1. regular Si–O bond near the interface in a HfO2/SiO2/Si(110) stack, 1.0 Å into the amorphous SiO2 from interface 1, the upper (110) face of Si against SiO2, total charge 0, reaction: among the atoms of Si-O + HF, a step that breaks O-H and F-H and forms O-H, Si-F, O-Hf and Si-F: HSE06 hybrid DFT (remark: one path at one site in one model; an end point may not be fully relaxed; not checked against measurements) IS energy referenced to the separated reactants, neutral site and gas-phase HF 0.09 eV, energy change from the isolated neutral site and gaseous HF to the final state 0.57 eV